Simulation summary

r2SCAN+rVV10 gives layered hexagonal phase of GaN with a lutetium cation fraction of 8.33%, constrained to stay flat (-1% biaxial strain relative to the wurtzite phase's (0001) plane, one Ga₄₄Lu₄N₄₈ SQS cell) an average Bader charge of Ga of 1.68 e, an average Bader charge of Lu of 1.97 e and an average Bader charge of N of -1.70 e. r2SCAN+rVV10 gives layered hexagonal phase of GaN with a boron cation fraction of 12.5%, constrained to stay flat (zero pressure, one Ga₄₂B₆N₄₈ SQS) an average Bader charge of Ga of 1.69 e, an average Bader charge of B of 2.26 e and an average Bader charge of N of -1.76 e. r2SCAN+rVV10 predicts that layered hexagonal phase of GaN with a scandium cation fraction of 41.7%, constrained to stay flat (+3% biaxial strain relative to the wurtzite phase's (0001) plane, one Ga₂₈Sc₂₀N₄₈ SQS cell) has an average Bader charge of Ga of 1.67 e, an average Bader charge of Sc of 1.89 e and an average Bader charge of N of -1.76 e.